First-principles data

compound	system	theory	remark	¹¹⁵In quadrupolar coupling constant C_Q [MHz]
amorphous InGaZnO4 (cooled at 3 K/ps)	In atom (bonded to 6 O; 3.88 Å from the defect) at interstitial H (charge -1; as a hydroxyl; nearest metals Ga at 2.4 Å, Zn at 2.6 Å, Ga at 2.6 Å, In at 2.7 Å and In at 2.9 Å)	HSE06 on r2SCAN geometries	such values missed their lab check, which had only other elements; a learned potential made the glass; metals trap two of the electrons, and in HSE06 such forms are almost never as stable as charge +1; includes a lasting rearrangement of the glass	218